Computed values

| Compound | Symmetry | Method | Volume [Å³/atom] |
|---|---|---|---|
| KBaP3O9 | P-1 | r2SCAN+rVV10 | 15 |
| V₁₃Rh₃ | Amm2 | r²SCAN | 13 |